When TiNb3MoNi in I4/mmm is calculated with r²SCAN (remark: doubtful: the cell and its end members may not have kept one structure), the energy relative to the composition-weighted average of Ti₄MoNi and Nb₄MoNi in their P4/mmm forms is -51.02 meV atom⁻¹.